Calculated properties

r2SCAN gives the (0001) surface of Mg3Bi2 [R-3c] (14.3 Å film) an electron affinity of 4.61 eV.
r2SCAN predicts that TiTaC₂(101̄0) [P3̄m1] (3.6 Å film) has a work function of 3.63 eV.
SCAN+rVV10 gives Mg₂Pd₂In₃(100) [C2/m] (9.1 Å film) a work function of 4.07 eV.
OFR2 gives HfNb₂Ge [Cmcm] a density of states within about 0.2 eV of the Fermi level of 0.604 states/eV per atom.
MACE-MPA-0+D3(BJ) (machine-learned potential) predicts that a Mg-on-Na substitution (MgNa) (site 1 of 2) in Na₂InRhO₄ [P2/m] (1 in 8) has a substitution energy of -0.57 eV.
SCAN+rVV10 gives Ga₄Al₄N₇P [Pm] a calculated gap between filled and empty levels of 0.045 eV.
MACE-MPA-0 (machine-learned potential) gives a neutral Si vacancy (VSi) (next to 4 Ge, 1 Hf, 5 Si and 4 Ti) in HfTi₃Ge₂Si₆ [C2] (36-atom cell, from the pure elements) a defect formation energy of 1.80 eV.
r2SCAN predicts that Pd₇Al₃(110) [C2/m] (11.6 Å film) has a density of states within about 0.2 eV of the Fermi level of 0.323 states/eV per atom.
r2SCAN gives Ti substituting for Y in Y2Rh3PdGa4 [C222] (1 in 6) a substitution energy of 2.45 eV.
PBEsol gives Nb2CoSi2 [C2/m] a volume of 13.9 Å³/atom.
PBEsol gives Ta₃W₂Mo [P2/m] a volume of 16.5 Å³/atom.
r2SCAN gives a neutral Pt vacancy (VPt) (site 1 of 4) in Sr₃Pt₈Zn [Cm] (36-atom cell, from the pure elements) (remark: doubtful: a reported test of magnetic order or of stability may not show what is said of it) a defect formation energy of 1.35 eV.